Calculated properties

[r2SCAN+rVV10] H2O-adsorbed hydroxylated bixbyite In2O3 (111) surface, 3.4 bridging OH groups/nm², associative (non-dissociative) adsorption at 0.56 nm⁻²: min. d(O–In), adsorbate O to surface In = 2.26 Å, shortest hydrogen bond (O-H···O), adsorbate H to acceptor = 1.56 Å, largest change in O-H bond length on adsorption = 0.059 Å